DFT results

At the DD-r2SCAN level, a Sr dopant on a Hf site in HfZrO$_4$ (hafnium zirconate) (space group Pc) (an ordered alloy, in its lowest form at each charge) (remark: not checked against measurements) shows a lowest principal value of the defect elastic dipole, q = -2, Fermi energy at the valence-band maximum (expansion positive) of 15.2 eV, an intermediate principal value of the force dipole tensor (elastic dipole, positive for dilation of the crystal) in the -2 charge state, E$_F$ at the valence band top of 21.7 eV and a largest elastic dipole eigenvalue at charge -2, Fermi energy at the valence-band maximum (positive if the lattice expands) of 27.7 eV. According to scalar-relativistic r2SCAN, the Te–Hf pair (neutral atoms, isolated) (lowest electronic state found, spin-unrestricted) has a ⟨S²⟩(R = 0.9 Å) of 0.00, a ⟨S²⟩(R = 1 Å) of 0.00, a ⟨S²⟩(R = 1.1 Å) of 2.01, a ⟨S²⟩(R = 1.2 Å) of 2.09, a ⟨S²⟩(R = 1.3 Å) of 2.15 and a ⟨S²⟩(R = 1.4 Å) of 2.27. According to r2SCAN+rVV10, the reaction O-H* + AlMe2(OiPr) → O-AlMe(OiPr)* + CH4 (AlMe2(OiPr) = isopropoxodimethylaluminium) on Cu2O(100) with 5.6 bridging OH per nm² (a model of copper's native oxide) (1.43 nm² cell) (remark: this method missed its lab check on barriers) has a saddle-point energy relative to the isolated reactants of -1.15 eV. At the ωB97M-V/SMD//B3LYP-D4 with no outer waters level, the aqueous equilibrium [Ce(H2O)9]⁴⁺ + C2H4NO2⁻ ⇌ [Ce(C2H5NO2)(OH)(H2O)5]³⁺ + 3 H2O (ligand, in any protonation state: glycinate) (remark: this method missed its lab check; the method's mean absolute error on like measurements is 8.1 log units) shows a lg K for complex formation at 25 °C of 27.1 and a standard-state reaction Gibbs free energy (25 °C) of -154.5 kJ mol⁻¹. At the r²SCAN level, Ge on Ga's site next to a vacancy of Ga in wurtzite GaN (space group P63mc) (charge -2) shows a q$_{Bader}$(N) for one atom 1.2 Å from the defect center of -1.58 e, a q$_{Bader}$(N) for one atom 2.1 Å from the defect center of -1.60 e, a q$_{Bader}$(N) for one atom 2.6 Å from the defect center of -1.58 e, a q$_{Bader}$(N) for one atom 2.7 Å from the defect center of -1.58 e, an average Bader charge of 4 Ga atoms 2.7 Å from the defect center of 1.61 e and an average Bader charge of 2 N atoms 3.1 Å from the defect center of -1.62 e. At the LDA level, polar orthorhombic (Pca21) ZrO$_2$ with Mg on 3.12% of the cation sites and Ta on 6.25% of the cation sites (stress-free, one quasi-random Zr29Ta2MgO64 cell) shows an ε$_r$^S (static, mean) of 24.8, a static dielectric constant along the long a axis at fixed strain of 21.5, a static relative permittivity ε$_r$ along the b axis at constant strain of 27.1 and an ε$_c$ at fixed strain (static, polar axis) of 25.7. At the RPBE on r2SCAN geometries level, the recoil ejection of Al from the surface of bare Al(100) (kick along the outward normal to the Al atom, which has 8 Al-Al bonds to the surface and is outermost, 1.27 nm² cell at 0 K) (remark: the same calculation in r2SCAN missed its lab check on differences between elements' cohesive energies) shows a neutral Al removal energy at frozen geometry of 3.66 eV. According to optB88-vdW//r2SCAN+rVV10, (benzene)(1,3-cyclohexadiene)ruthenium adsorbed on a full inhibitor layer of bis(dimethylamino)dimethylsilane (bound by SiMe2(NMe2)2 + H* → SiC4H12N* + C2H7N; 2.1 per nm²), less one molecule per cell, on a-SiO$_2$ with an OH site density of 4.1 sites/nm² (1.45 nm² cell) (remark: not checked against measurements; one patch of a glass that a learned potential made; the reference layer relaxed to a lower form; the slab has a lower form) has an adsorption energy of the intact molecule, negative when bound of -1.09 eV. At the rev-vdW-DF2 level, a parallel bilayer of BN sliding from Ab Bc to Ab Ca stacking (at -4% biaxial strain, sites lettered from the bottom, anions in capitals) (remark: not checked against measurements; sensitive to the choice of valence shells) shows a binding energy per area between adjacent layers of 21.04 meV/Å^2, an energy barrier for interlayer sliding of 3.52 meV per unit cell, an area-normalised energy barrier to interlayer sliding of 0.700 meV/Å^2 and a peak interlayer shear stress τ$_{max}$ of 250 MPa. According to r²SCAN, a Li dopant on a Ga site in beta-gallia (space group C2/m) (on the 4i site with 4 O neighbours at a mean 1.85 Å) (remark: this charge state isn't settled) has a Bader charge on Li for defect charge state q = +4 of 0.89 e, a Bader charge on Li for defect charge state q = +3 of 0.89 e, a Bader charge on Li for defect charge state q = +2 of 0.90 e, a Bader charge on Li for defect charge state q = +1 of 0.89 e and a Bader charge on Li for defect charge state q = 0 of 0.89 e. According to r²SCAN, an interstitial N2 molecule in amorphous In-Ga-Zn oxide (In:Ga:Zn = 3:2:1) (mean over sites beside voids, Fermi level at the conduction band minimum, against N2 gas) (remark: a learned potential made the glass; not checked against measurements; without dispersion) has a defect formation energy E^f[X^q] for q = 0 of 1.17 eV. According to r²SCAN, an O atom (bonded to 4 In; 3.88 Å from the defect) at an O vacancy (charge 0; the missing O was bonded to 3 In and 1 Zn; nearest metals Zn at 1.7 Å, In at 2.1 Å, In at 2.1 Å, In at 2.6 Å and In at 3.5 Å) in amorphous mixed oxide of indium, gallium and zinc in the atomic proportions 2:1:1 (remark: such values missed their lab check; a learned potential made the glass) has a ¹⁷O quadrupole coupling C_Q (eQV_zz/h) of 2.03 MHz and a quadrupole asymmetry parameter η of 0.63.